| Crystal | Case | Theory | Remark | Smallest distance between an fluorine atom and any copper atom [Å] | QTAIM (Bader) atomic charge of the F solute [e] | Solute-induced expansion normal to the boundary (relative to the clean boundary) [Å] |
|---|---|---|---|---|---|---|
| F at the Σ9 (114)[1-10] symmetric tilt grain boundary in fcc Cu | substituting for Cu, 0.92 solute atoms per nm² | r2SCAN meta-GGA | a lower structure may exist | 2.29 | -0.76 | 0.00 |